With HSE06, we obtain for La2Ti2SiO9 in P21/c a calculated energy gap of 5.07 eV. Calculations on the (001) surface of BiInO3 in Pna21 with r²SCAN (remark: may be polar) yield a surface formation energy of 0.89 J/m². With r2SCAN+U (on a learned potential's structures, which DFT didn't relax again where its forces were small, with any size correction from that potential's own relaxations), we obtain for CeNi(BO3)2 in R-3 an E_m (Cu_i, lowest-barrier path) of 0.574 eV. With HSE06, we obtain for As2Ge2Se5 in P-3m1 a calculated energy gap of 0.78 eV. Calculations on the (2 1 1) face of AgCu2GeTe4 in I-42m with r2SCAN+rVV10 yield a surface formation energy of 0.56 J/m². With r2SCAN+rVV10, against HSE06's band edges, we obtain for a substitutional Ti impurity at the Al site (TiAl) in ordered In0.875Al0.125As in F-43m a donor level below the CBM of 0.11 eV and a trap depth of the deepest defect level, relative to the nearest band edge of 0.11 eV. With r2SCAN+rVV10, we obtain for LiS2Y in R-3m a modulus of elasticity in shear of 33 GPa and a Young's modulus of 83 GPa. Calculations on CoO6Y3 in Cmc21 with r2SCANh yield a heat of formation of -3.25 eV/atom. With r²SCAN, we obtain for barium pyroborate in P21/c a theoretical density of 4.38 g/cm3, an energy relative to competing phases of 4 meV per atom and an atomisation energy per atom of 6.38 eV/atom. With r²SCAN, we obtain for CuDyPtSc in Pmc21 a modulus of elasticity in shear of 31 GPa and a Young's modulus of 84 GPa. Calculations on C12Li in P6/mmm with r2SCAN+D4 yield a theoretical density of 2.26 g/cm3, an energy relative to competing phases of 3 meV per atom and an electronic DOS g(E_F) of 0.13 per eV per atom. Calculations on Cu3SbTe3 in R-3 with HSE06 with spin-orbit coupling where it matters, averaged at 300 K, over all directions yield a HSE06 mean hole effective mass m_h* of 0.41 mₑ. With r2SCAN+rVV10, we obtain for BNb2 in I4/mcm a theoretical density of 7.97 g/cm3, an energy relative to competing phases of 91 meV per atom, an atomisation energy per atom of 7.13 eV/atom and an electronic DOS g(E_F) of 0.54 per eV per atom. Calculations on Al3V2 in P4/m with r²SCAN yield a modulus of elasticity in shear of 84 GPa and a Young's modulus of 210 GPa. With r²SCAN, we obtain for Li2O6SnTe in P-31c a theoretical density of 4.92 g/cm3, an energy relative to competing phases of 62 meV per atom and an atomisation energy per atom of 4.26 eV/atom. With PET-OMATPES, in a cluster expansion on structures that the potential relaxed and DFT didn't, we obtain for VNi15Al4 in P4/m (pair: Al V) (remark: not scaled to DFT) an antisite concentration at 1000 K from a DFT-scaled cluster expansion of a machine-learned potential of 80 % and an energy of ordering from an MLFF-trained cluster expansion scaled to density functional theory of 4 meV per atom.